- orthorhombic Cr$_{2}$CeB$_{6}$ (space group Immm, #71): r²SCAN computed band-gap energy 0.00 eV